First-principles data

Formula; Space group; Method; Rigidity modulus [GPa]; Young's modulus E [GPa]
Fe6H; P-4m2; DFT (r2SCAN); 62; 167